Computed values

compound & functional & shortest distance across [Å] & interface dipole [eV] \\
\hline
trigonal silicon nitride (10-10) covered by fcc rhodium(110) & r2SCAN+rVV10 & 2.06 & -1.39 \\